DFT results

According to TASK, a Si dangling bond bonded to two Si atoms and one Ge atom near the SiO₂/strained Si₀.₇₅Ge₀.₂₅(110) interface, Si₀.₇₅Ge₀.₂₅ at the in-plane lattice constant of Si (0.9 Å from interface 2 on the Si₀.₇₅Ge₀.₂₅ side) (remark: one site in one model; one charge is only metastable; the same calculation in HSE06 failed its lab check on Si and SiC) has a (+1/0) charge transition level above the VBM of Si₀.₇₅Ge₀.₂₅ of -0.25 eV. At the rev-vdW-DF2//r2SCAN+rVV10 level, the reaction Cl* + H* → HCl(g) (recombinative desorption) at the two atoms of one dimer (Si-Cl and Si-H) on otherwise H-covered Si(001)-2×1, with one P atom just under the site (2.36 nm² cell) (remark: not checked against measurements) shows a ΔE to the non-interacting products (reaction energy) of 1.99 eV, a reaction energy, final state = products on the surface before desorption of 1.82 eV and a desorption energy E_des (gaseous product) of 0.17 eV. At the r2SCAN + harmonic transition-state theory level, O migration by the interstitial mechanism in ScAl [Pm-3m] (remark: not checked against measurements) shows a log₁₀[D(100 °C)/(m² s⁻¹)] of -37.5, a log₁₀[D(400 °C)/(m² s⁻¹)] of -23.6, a log₁₀[D(800 °C)/(m² s⁻¹)] of -17.2, an activation energy for diffusion from the Arrhenius slope at 400 °C of 2.31 eV and a base-10 logarithm of the Arrhenius prefactor for diffusion in m²/s at 400 °C of -6.3. According to HSE06, an O vacancy in bixbyite Y₂O₃ (spin state with total moment 1 μB for defect charge +1 and 0 μB for defect charge 0) (remark: such values missed their lab check) has a spectral width of the emission at T = 0 K (e⁻ capture, initial q = +1) of 0.46 eV. According to RPBE + dilute-defect thermodynamics, PdSi [Pnma] (0.2 at.% Si-rich) (remark: the same calculation in r2SCAN missed its lab check on diffusion in compounds) has a Q_eff (E_f + E_m) for diffusion via Si vacancies, ∥ a, 300 °C of 2.40 eV and an effective diffusion activation energy E_a at 300 °C, Pd self-interstitial mechanism, a direction, sum of formation and migration energies of 3.95 eV. At the PBEsol level, the band of the antisymmetric Si-N stretch of N bonded to Hf and two Si (mixed with the Hf-N stretch of N bonded to Hf and two Si; one mode per cell) at the reacting site after the step Hf(NEtMe)4 → Hf(NEtMe)3* + NEtMe* on bare β-Si3N4(0001) (1.5 nm² cell) (remark: such values missed their lab check in r2SCAN+rVV10; the product may have lower forms) shows a harmonic normal-mode frequency of 929 cm-1. According to HSE06 ΔSCF, an O atom (bonded to 3 Hf at 2.04 to 2.09 Å; 2.2 Å from the defect's centre; 5.2 Å into the amorphous HfO2 from the interface) at an O vacancy (charge +1; spin moment 1 μB; 5.5 Å into the amorphous HfO2 from the interface) in a stack of non-crystalline HfO₂ layer over a non-crystalline SiO₂ underlayer (remark: atoms' shifts narrowly missed their lab check; one small model of the interface; the mean of any spin-split line) has a core-level shift (CLS) of O 1s from its mean binding energy inside the pristine (defect-free) amorphous HfO₂ of 0.22 eV. At the harmonic transition-state theory on rev-vdW-DF2 level, the conversion of NH₂* and O* to NH* and OH* on the mixed Mo–N termination of β-Mo₂N(001) (remark: this method missed its lab check on barriers) shows a log10 of the forward rate coefficient in s⁻¹ per surface site at 200 °C, for unit coverages of the reactants of 2.4, a log10 of the forward rate coefficient in s⁻¹ per surface site at 300 °C, for unit coverages of the reactants of 4.2, a log10 of the forward rate coefficient in s⁻¹ per surface site at 400 °C, for unit coverages of the reactants of 5.5 and a log10 of the reverse reaction rate per site in s⁻¹ at unit coverages and 300 °C of 4.5. At the HSE06 level, a N vacancy in sinoite (Si₂N₂O) (charge +2, spin 1/2, about C1 symmetry, nucleus: O with 2 Si at 1.59 to 1.65 Å, 1.59 Å from the atom with the most spin) (remark: this charge is never the stable one) shows a spin-up minus spin-down p occupation in the atom's PAW sphere of 0.034 electrons. According to harmonic transition-state theory on rev-vdW-DF2, the reaction SiF(CH3)3* → SiF(CH3)2* + CH3* on Mo(110) (remark: this method missed its lab check on barriers; a lower path, on which other bonds change too, may exist) has a log10 k_fwd (s⁻¹) at 200 °C of -2.3, a log10 k_fwd (s⁻¹) at 300 °C of 0.2, a log10 k_fwd (s⁻¹) at 400 °C of 1.9, a log10 of the reverse reaction rate per site in s⁻¹ at unit coverages and 300 °C of -7.7 and a log10 of the reactive uptake coefficient per gas-surface collision at T = 300 °C of -11.2. At the r2SCAN-D4/SMD//B3LYP-D4 level, the aqueous cleavage of the Si-Ge bond of Si(OSiH3)(GeH3)2-GeH3 (a cluster model of SiGe under its native oxide) by HF (explicit solvation by 3 further H2O, 1 mol dm⁻³ etchant, associative mechanism as an alternative to the lowest route found) (remark: this method missed its lab check; ωB97M-V's barriers for Ge and SiGe are far above those from measured etch rates) shows a Gibbs energy of activation at 25 °C taken as the largest increase from the reactants or any preceding minimum of 83.3 kJ/mol. At the r²SCAN level, an O atom (bonded to 1 In, 2 Ga and 1 Zn; 3.71 Å from the defect) at an O vacancy holding one H (charge -1; as H on metal; the missing O was bonded to 1 In, 2 Ga and 1 Zn; nearest metals Ga at 1.8 Å, In at 2.0 Å, In at 2.2 Å, Zn at 2.5 Å and In at 3.2 Å) in amorphous InGaZnO_x (In/Ga/Zn molar ratio 1/2/1) (remark: not checked against measurements; a learned potential made the glass; the structure isn't a minimum in HSE06; metals trap two of the electrons, and in HSE06 such forms are almost never as stable as charge +1; without the cell's charged background, about 0.2 eV higher per unit of positive charge; with the core hole its sign may differ) shows an initial-state contribution to the O 1s binding energy shift from the average over O atoms in the defect-free film of -0.08 eV and an O 1s binding energy shift in the initial-state approximation, relative to the same atom without the defect of 0.02 eV. According to r²SCAN, F on O's site next to Si on Hf's site in HfO2 [Pca21] (in its lowest form at each charge) (remark: not checked against measurements) has a defect relaxation volume in charge state -1 at E_F = E_VBM of 9.3 Å³, a charge-state -1 relaxation volume, Fermi level pinned to the conduction band edge of 7.6 Å³, a change in formation energy per unit tensile biaxial strain in the (001) plane for charge state -1 with the Fermi level at the valence band maximum of -159 meV/% and a slope of defect formation energy vs. tensile strain, uniaxial stress along [100], charge -1, Fermi level at the valence band edge of -33 meV/%. At the RPBE//r2SCAN+rVV10 level, the reaction Sn(acnac)* + Hacnac(g) → Sn(acnac)2* + H* (on O) (acnac = 4-iminopent-2-en-2-olate) at a top Sn atom (originally bonded to 5 O) on bare rutile SnO2(110) (1.29 nm² cell) (remark: not checked against measurements; a state may be metastable; sensitive to the slab's thickness) shows a reaction energy for uptake of the ligand of 1.08 eV. At the r2SCAN on HSE06 geometries level, a Si self-interstitial in 4H-SiC (4H polytype, charge +3, spin 1/2, about C3v symmetry, nucleus: Si with 4 C at 1.83 to 2.06 Å and 1 Si at 2.36 Å, 2.36 Å from the atom with the most spin, mean of 3 alike) (remark: this charge is never the stable one; the isotropic part lacks core polarization) shows a ²⁹Si isotropic hf coupling (A_xx + A_yy + A_zz)/3 of -47.4 MHz and a b(²⁹Si) (A∥ = a + 2b) of 0.85 MHz. At the PBEsol ΔSCF on r2SCAN+rVV10 geometries level, a surface Ni atom (bonded to 6 Al and 4 Ni, and to I of the adsorbate; 0.2 Å below the adsorbate-free surface's top heavy atom; one of 3 alike) beside reacted TiI4 (split into I3Ti (on Ni) and I (on Al and Ni)) on clean (110) surface of NiAl (at a coverage of 1.08/nm²) (remark: its lab check passed, but had no case like this; other products may be lower) shows a Ni 2p3/2 core-electron binding energy (CEBE) from E_F on a scale anchored to one measured line of 852.63 eV and a ΔE_B(Ni 2p3/2) relative to the substrate line of -0.25 eV.